Computed values

Ir3Co5 [Pmm2] | r2SCAN | density of states within about 0.2 eV of the Fermi level 0.972 states/eV per atom | spin polarisation near the Fermi level -12.18 % | largest spin moment on one atom 1.985 μB
MgAuP [P6₃/mmc], at 12 GPa | LDA | density of states within about 0.2 eV of the Fermi level 0.205 states/eV per atom
TlCuF3 [Pm-3m] | r2SCAN | density of states within about 0.2 eV of the Fermi level 0.208 states/eV per atom | spin polarisation near the Fermi level -100 % | shear modulus (Hill average) 27.42 GPa | Young's modulus (Hill average) 74.69 GPa | elastic constant C11 113.3 GPa | elastic constant C12 78.50 GPa
ScNbBi [I4/mmm], on the lattice of ScZrBi | r2SCAN | density of states within about 0.2 eV of the Fermi level 0.735 states/eV per atom